- Ni: PBE ρ 8.95 g/cm^3, decomposition energy ΔEd (compound minus competing phases) 0 meV per atom, cohesive energy per atom 4.76 eV per atom, N(EF) 1.70 per eV per atom; vs experiment: density = 8.91 g/cm³ (300 K, bulk), cohesive energy = 101 kcal/mol (fcc)
- Cr2OBr2 in Fddd: r²SCAN+rVV10 ρ 4.81 g/cm^3, decomposition energy ΔEd (compound minus competing phases) 103 meV per atom, cohesive energy per atom 3.98 eV per atom
- cristobalite-type BPO4 in I-4: r2SCAN ρ 2.79 g/cm^3, decomposition energy ΔEd (compound minus competing phases) -180 meV per atom, cohesive energy per atom 5.94 eV per atom; vs experiment: density = 2.807 g/cm³ (tetragonal, X-ray density, hydrothermally grown)
- LuZnAl in R-3m: r2SCAN ρ 8.03 g/cm^3, decomposition energy ΔEd (compound minus competing phases) 22 meV per atom, cohesive energy per atom 3.59 eV per atom, N(EF) 0.62 per eV per atom
- YAl2 in Fd-3m: r2SCAN ρ 3.92 g/cm^3, decomposition energy ΔEd (compound minus competing phases) -93 meV per atom, cohesive energy per atom 4.36 eV per atom, N(EF) 0.58 per eV per atom; vs experiment: density = 3.933 g/cm³ (X-ray density)
- MgSO3 in P-43m: PBE ρ 1.32 g/cm^3, decomposition energy ΔEd (compound minus competing phases) 63 meV per atom, cohesive energy per atom 4.62 eV per atom
- NaMgFeF6 in Pm: r²SCAN+U ρ 3.26 g/cm^3, decomposition energy ΔEd (compound minus competing phases) 27 meV per atom
- scheelite-type SrCrO4: PBE ρ 3.93 g/cm^3, decomposition energy ΔEd (compound minus competing phases) 25 meV per atom, cohesive energy per atom 5.44 eV per atom; vs experiment: SrCrO4 (monoclinic, P21/c): density = 3.895 g/cm³ (288 K)
- MgAl2H8 in C2, spin polarisation off: vdW-DF-cx ρ 1.21 g/cm^3; vs experiment: MgAl2H8 (P-3m1): density = 1.1 g/cm³
- LiCaC2N in Cmc21: PBEsol ρ 2.42 g/cm^3
- V3Re4Si in Im-3m: r2SCAN ρ 14.16 g/cm^3, cohesive energy per atom 6.49 eV per atom, N(EF) 0.495 per eV per atom
- Tl2PtI4 in P4/mmm: r2SCAN ρ 6.35 g/cm^3, decomposition energy ΔEd (compound minus competing phases) 15 meV per atom, cohesive energy per atom 2.63 eV per atom
- Li2SnS3 in C2/c: r2SCAN ρ 3.47 g/cm^3, decomposition energy ΔEd (compound minus competing phases) 8 meV per atom, cohesive energy per atom 3.59 eV per atom; vs experiment: density = 3.507 g/cm³ (monoclinic, X-ray density)
- tetragonal Ni12P5: r2SCAN ρ 7.79 g/cm^3, decomposition energy ΔEd (compound minus competing phases) -2 meV per atom, cohesive energy per atom 4.77 eV per atom, N(EF) 0.55 per eV per atom; vs experiment: density = 7.64 g/cm³ (X-ray)
- SrGe(BO3)2 in P21/c: r2SCAN ρ 4.28 g/cm^3, decomposition energy ΔEd (compound minus competing phases) 112 meV per atom, cohesive energy per atom 6.00 eV per atom
- PbHgF3 in Cmce: r2SCAN ρ 9.11 g/cm^3, decomposition energy ΔEd (compound minus competing phases) 40 meV per atom, cohesive energy per atom 3.22 eV per atom